First-principles data

the reaction CH3CH* → CH2CH* + H* on Ir(100) by harmonic transition-state theory on optB88-vdW//rev-vdW-DF2 (remark: the same calculation in rev-vdW-DF2 missed its lab check on barriers) → decadic logarithm of the forward rate coefficient in s⁻¹ at 200 °C 6.9, decadic logarithm of the forward rate coefficient in s⁻¹ at 300 °C 7.9, decadic logarithm of the forward rate coefficient in s⁻¹ at 400 °C 8.6, lg(k_rev/s⁻¹) at 300 °C, site-normalised, unit coverages 3.8
the reaction Si3H8* → SiH3SiH2SiH2* + H* on Si-terminated NbSi2(10-12) precovered with 13.7 Si per nm², 1.53 nm² cell by harmonic transition-state theory on rev-vdW-DF2 (remark: this method missed its lab check on clean surfaces' barriers; the layer has a lower arrangement that the search missed) → decadic logarithm of the forward rate coefficient in s⁻¹ at 200 °C 4.9, decadic logarithm of the forward rate coefficient in s⁻¹ at 300 °C 6.1, decadic logarithm of the forward rate coefficient in s⁻¹ at 400 °C 6.9, lg(k_rev/s⁻¹) at 300 °C, site-normalised, unit coverages -0.7, log₁₀ of the surface reaction probability per collision from the gas phase at 300 °C -5.3
RhH(CO)4* → Rh(CO)4* + H* on Rh(111) already carrying 6.0 × 10¹⁴ NH/cm², A = 1.01 nm² by harmonic transition-state theory on rev-vdW-DF2 (remark: this method missed its lab check on clean surfaces' barriers; a bond is so stretched that an adsorbate may be little more than its pieces; the layer rearranges into a higher form than its reference, and a lower one may exist; an adsorbed state may be short-lived; it may split as it lands; may be too fast, as any rise to the separated fragments isn't counted) → decadic logarithm of the forward rate coefficient in s⁻¹ at 200 °C 13.0, decadic logarithm of the forward rate coefficient in s⁻¹ at 300 °C 13.1, decadic logarithm of the forward rate coefficient in s⁻¹ at 400 °C 13.1
the reaction SiH2F* → SiH2* + F* on Si-terminated HfSi(210) (axes b < c < a) by harmonic transition-state theory on rev-vdW-DF2 (remark: this method missed its lab check on barriers) → decadic logarithm of the forward rate coefficient in s⁻¹ at 200 °C 10.3, decadic logarithm of the forward rate coefficient in s⁻¹ at 300 °C 10.8, decadic logarithm of the forward rate coefficient in s⁻¹ at 400 °C 11.1, lg(k_rev/s⁻¹) at 300 °C, site-normalised, unit coverages 6.7
reaction NiCp(NO)* → Ni(cyclo[CCHCHCHCH])(NO)* + H* on Ni/Si-terminated NiSi(111) precovered with 4.3 I per nm², A = 1.16 nm² by harmonic transition-state theory on r²SCAN+rVV10//rev-vdW-DF2 (remark: the same calculation in rev-vdW-DF2 missed its lab check on clean surfaces' barriers; the layer rearranges into a higher form than its reference, and a lower one may exist; the barrier may be too high, as the path starts above the reactants' lowest state; may be too fast, as any rise to the separated fragments isn't counted) → decadic logarithm of the forward rate coefficient in s⁻¹ at 200 °C -8.6, decadic logarithm of the forward rate coefficient in s⁻¹ at 300 °C -4.9, decadic logarithm of the forward rate coefficient in s⁻¹ at 400 °C -2.3
reaction Ni(CH2CHCH)(Cp)* → Ni(Cp)* + CH2CHCH* on Ni-terminated δ-Ni2Si(100) (axes b < a < c) by harmonic transition-state theory on r²SCAN+rVV10//rev-vdW-DF2 (remark: the same calculation in rev-vdW-DF2 missed its lab check on barriers; an adsorbate's ring lies on the surface, and has nearly left its metal) → decadic logarithm of the forward rate coefficient in s⁻¹ at 200 °C 9.2, decadic logarithm of the forward rate coefficient in s⁻¹ at 300 °C 9.9, decadic logarithm of the forward rate coefficient in s⁻¹ at 400 °C 10.4
reaction Ti(N(CH3)2)2Cl2* → Ti(CH3NCH2)(N(CH3)2)Cl2* + H* on Si/Ti-terminated Ti5Si3(0001) by harmonic transition-state theory on rev-vdW-DF2 (remark: this method missed its lab check on barriers; the program warned about an electronic state; the barrier may be far too high, as the path may not begin at the reactant's lowest pose; it probably has a faster way to split) → decadic logarithm of the forward rate coefficient in s⁻¹ at 200 °C 9.4, decadic logarithm of the forward rate coefficient in s⁻¹ at 300 °C 10.0, decadic logarithm of the forward rate coefficient in s⁻¹ at 400 °C 10.5, lg(k_rev/s⁻¹) at 300 °C, site-normalised, unit coverages -1.7, log₁₀ of the surface reaction probability per collision from the gas phase at 300 °C 0.0
reaction H2* → 2 H* on Al-terminated Al3Ti(110) precovered with 11.4 Cl per nm², A = 1.4 nm² by harmonic transition-state theory on rev-vdW-DF2 (remark: this method missed its lab check on clean surfaces' barriers; the surface itself rearranges; an adsorbed state may be short-lived; the layer has a lower arrangement that the search missed; the barrier may be far too high, as the path may not begin at the reactant's lowest pose; may include a further rebuilding of the surface; a lower path may have been missed; DFT didn't follow the whole path) → decadic logarithm of the forward rate coefficient in s⁻¹ at 200 °C 3.0, decadic logarithm of the forward rate coefficient in s⁻¹ at 300 °C 4.1, decadic logarithm of the forward rate coefficient in s⁻¹ at 400 °C 4.9
the reaction AlH3Br* → AlH3* + Br* on Al-terminated D023-ZrAl3(110) by harmonic transition-state theory on optB88-vdW//rev-vdW-DF2 (remark: the same calculation in rev-vdW-DF2 missed its lab check on barriers) → decadic logarithm of the forward rate coefficient in s⁻¹ at 200 °C 11.5, decadic logarithm of the forward rate coefficient in s⁻¹ at 300 °C 11.7, decadic logarithm of the forward rate coefficient in s⁻¹ at 400 °C 11.8, lg(k_rev/s⁻¹) at 300 °C, site-normalised, unit coverages 8.2
CN dissociation (CN* → C* + N*) on Mo(321) with atomic carbon preadsorbed at 9.0 nm⁻², A = 1.11 nm² by harmonic transition-state theory on rev-vdW-DF2 (remark: this method missed its lab check on clean surfaces' barriers; the surface itself rearranges; the search may have missed a lower arrangement of the layer; may include a further rebuilding of the surface) → decadic logarithm of the forward rate coefficient in s⁻¹ at 200 °C -2.3, decadic logarithm of the forward rate coefficient in s⁻¹ at 300 °C 0.4, decadic logarithm of the forward rate coefficient in s⁻¹ at 400 °C 2.2, lg(k_rev/s⁻¹) at 300 °C, site-normalised, unit coverages -5.8
the reaction AlH(CH3)2* → Al(CH3)2* + H* on Al-terminated γ-TiAl(110) precovered with 8.8 Cl per nm², 1.37 nm² cell by harmonic transition-state theory on optB88-vdW//rev-vdW-DF2 (remark: the same calculation in rev-vdW-DF2 missed its lab check on clean surfaces' barriers; the surface itself rearranges; the layer rearranges into a lower form than its reference; it may split as it lands; the layer has a lower arrangement that the search missed; counts from the reactant's rearranged layer; the top may be too high, as its layer is in a higher form than the reactant's; the search may have missed a lower arrangement of the layer; may include a further rebuilding of the surface; the layer is metastable) → decadic logarithm of the forward rate coefficient in s⁻¹ at 200 °C 6.2, decadic logarithm of the forward rate coefficient in s⁻¹ at 300 °C 7.3, decadic logarithm of the forward rate coefficient in s⁻¹ at 400 °C 8.1
the reaction CH3CHCH* → CH3CCH* + H* on Al/Ru-terminated RuAl(110) by harmonic transition-state theory on optB88-vdW//rev-vdW-DF2 (remark: the same calculation in rev-vdW-DF2 missed its lab check on barriers; the saddle is mainly another motion than the bond's breaking) → decadic logarithm of the forward rate coefficient in s⁻¹ at 200 °C 7.9, decadic logarithm of the forward rate coefficient in s⁻¹ at 300 °C 8.7, decadic logarithm of the forward rate coefficient in s⁻¹ at 400 °C 9.3, lg(k_rev/s⁻¹) at 300 °C, site-normalised, unit coverages 1.9
CH3I* dissociation to CH3* and I* on Mo/Si-terminated t-MoSi2(110) by harmonic transition-state theory on optB88-vdW//rev-vdW-DF2 (remark: the same calculation in rev-vdW-DF2 missed its lab check on barriers) → decadic logarithm of the forward rate coefficient in s⁻¹ at 200 °C 6.3, decadic logarithm of the forward rate coefficient in s⁻¹ at 300 °C 7.4, decadic logarithm of the forward rate coefficient in s⁻¹ at 400 °C 8.2, lg(k_rev/s⁻¹) at 300 °C, site-normalised, unit coverages -0.7, log₁₀ of the surface reaction probability per collision from the gas phase at 300 °C -0.1
reaction Ni(iPr-amd)* → Ni(CH3CH(CH3)NC(CH3)NC(CH3)CH3)* + H* on Al-terminated NiAl(100), iPr-amd: N,N'-diisopropylacetamidinate by harmonic transition-state theory on RPBE//rev-vdW-DF2 (remark: the barrier may be too low, as DFT didn't follow the whole path) → decadic logarithm of the forward rate coefficient in s⁻¹ at 200 °C 6.8, decadic logarithm of the forward rate coefficient in s⁻¹ at 300 °C 7.9, decadic logarithm of the forward rate coefficient in s⁻¹ at 400 °C 8.7, lg(k_rev/s⁻¹) at 300 °C, site-normalised, unit coverages 0.8
SiH3N(CH3)2_ad → N(CH3)2_ad + SiH3_ad on I-precovered Mo3Si(110) (Si-term., 5.9 I_ad/nm²), A = 1.35 nm² by harmonic transition-state theory on r²SCAN+rVV10//rev-vdW-DF2 (remark: the same calculation in rev-vdW-DF2 missed its lab check on clean surfaces' barriers; the layer rearranges into a higher form than its reference, and a lower one may exist; may be too fast, as any rise to the separated fragments isn't counted) → decadic logarithm of the forward rate coefficient in s⁻¹ at 200 °C -15.4, decadic logarithm of the forward rate coefficient in s⁻¹ at 300 °C -11.1, decadic logarithm of the forward rate coefficient in s⁻¹ at 400 °C -8.0, log10 of the probability of reaction per impinging gas molecule at 300 °C, provided the layer does not block it -24.0
the reaction Ru(EtCp)2* → Ru(cyclo[C(CHCH3)CHCHCHCH])(EtCp)* + H* on Ru(0001) precovered with 3.8 CO per nm², 1.59 nm² cell by harmonic transition-state theory on RPBE//rev-vdW-DF2 (remark: may be too fast, as any rise to the separated fragments isn't counted; the reactant is unbound in this method, so this means little) → decadic logarithm of the forward rate coefficient in s⁻¹ at 200 °C 5.7, decadic logarithm of the forward rate coefficient in s⁻¹ at 300 °C 7.0, decadic logarithm of the forward rate coefficient in s⁻¹ at 400 °C 7.9
reaction Hf(MeCp)* → Hf(cyclo[C(CH2)CHCHCHCH])* + H* on Hf/N-terminated HfN(100) by harmonic transition-state theory on optB88-vdW//rev-vdW-DF2 (remark: the same calculation in rev-vdW-DF2 missed its lab check on barriers; the barrier may be too low, as DFT didn't follow the whole path) → decadic logarithm of the forward rate coefficient in s⁻¹ at 200 °C 5.1, decadic logarithm of the forward rate coefficient in s⁻¹ at 300 °C 6.4, decadic logarithm of the forward rate coefficient in s⁻¹ at 400 °C 7.4, lg(k_rev/s⁻¹) at 300 °C, site-normalised, unit coverages 2.2
surface reaction H2O(a) → OH(a) + H(a) on the Si termination of NiSi2(111) in the presence of 15.6 preadsorbed Si atoms per nm², A = 1.15 nm² by harmonic transition-state theory on RPBE//rev-vdW-DF2 (remark: the surface itself rearranges) → decadic logarithm of the forward rate coefficient in s⁻¹ at 200 °C 5.5, decadic logarithm of the forward rate coefficient in s⁻¹ at 300 °C 6.4, decadic logarithm of the forward rate coefficient in s⁻¹ at 400 °C 7.0, log₁₀ of the surface reaction probability per collision from the gas phase at 300 °C -8.4
reaction Mo((CH3)3CN)2(N(CH3)2)* → Mo((CH3)3CN)2* + N(CH3)2* on Si-terminated Mo5Si3(110) by harmonic transition-state theory on optB88-vdW//rev-vdW-DF2 (remark: the same calculation in rev-vdW-DF2 missed its lab check on barriers) → decadic logarithm of the forward rate coefficient in s⁻¹ at 200 °C 11.9, decadic logarithm of the forward rate coefficient in s⁻¹ at 300 °C 12.1, decadic logarithm of the forward rate coefficient in s⁻¹ at 400 °C 12.3, lg(k_rev/s⁻¹) at 300 °C, site-normalised, unit coverages -0.4
Ta(NH2)I4* + HI* formation from Ta(NH2)(HI)I4* on the (10-11) plane of ε-TaN with a terminating N layer by harmonic transition-state theory on optB88-vdW//rev-vdW-DF2 (remark: the same calculation in rev-vdW-DF2 missed its lab check on barriers; further bonds break past the saddle) → decadic logarithm of the forward rate coefficient in s⁻¹ at 200 °C 10.1, decadic logarithm of the forward rate coefficient in s⁻¹ at 300 °C 10.6, decadic logarithm of the forward rate coefficient in s⁻¹ at 400 °C 10.9, lg(k_rev/s⁻¹) at 300 °C, site-normalised, unit coverages -19.0
scission of surface-bound CCHCHCHCO into surface-bound CHCHCHC and CO on Pt(111) by harmonic transition-state theory on RPBE//rev-vdW-DF2 → decadic logarithm of the forward rate coefficient in s⁻¹ at 200 °C 10.8, decadic logarithm of the forward rate coefficient in s⁻¹ at 300 °C 11.4, decadic logarithm of the forward rate coefficient in s⁻¹ at 400 °C 11.8, lg(k_rev/s⁻¹) at 300 °C, site-normalised, unit coverages 4.9
reaction Cu(Me-amd)* → Cu(CH3NC(CH2)NCH3)* + H* on Al/Cu-terminated θ-CuAl2(101), Me-amd: N,N'-dimethylacetamidinate by harmonic transition-state theory on rev-vdW-DF2 (remark: this method missed its lab check on barriers) → decadic logarithm of the forward rate coefficient in s⁻¹ at 200 °C -1.8, decadic logarithm of the forward rate coefficient in s⁻¹ at 300 °C 0.5, decadic logarithm of the forward rate coefficient in s⁻¹ at 400 °C 2.1, lg(k_rev/s⁻¹) at 300 °C, site-normalised, unit coverages 6.8, log₁₀ of the surface reaction probability per collision from the gas phase at 300 °C 0.0
reaction Al(iPr-amd)(CH3)2* → Al(iPr-amd)(CH3)* + CH3* on Al-terminated Ni2Al3(10-11), iPr-amd: N,N'-diisopropylacetamidinate by harmonic transition-state theory on RPBE//rev-vdW-DF2 (remark: the barrier may be too low, as DFT didn't follow the whole path; the barrier may be far too high, as the path may not begin at the reactant's lowest pose; the reactant is unbound in this method, so this means little) → decadic logarithm of the forward rate coefficient in s⁻¹ at 200 °C 11.1, decadic logarithm of the forward rate coefficient in s⁻¹ at 300 °C 11.7, decadic logarithm of the forward rate coefficient in s⁻¹ at 400 °C 12.0
the reaction SiCl4* → SiCl3* + Cl* on Si-terminated C54-TiSi2(111) precovered with 8.8 CH3 per nm², 1.36 nm² cell by harmonic transition-state theory on RPBE//rev-vdW-DF2 (remark: the surface itself rearranges; may include a further rebuilding of the surface; the barrier may be too low, as DFT didn't follow the whole path; may be too fast, as any rise to the separated fragments isn't counted; the reactant is unbound in this method, so this means little) → decadic logarithm of the forward rate coefficient in s⁻¹ at 200 °C -9.6, decadic logarithm of the forward rate coefficient in s⁻¹ at 300 °C -5.7, decadic logarithm of the forward rate coefficient in s⁻¹ at 400 °C -2.9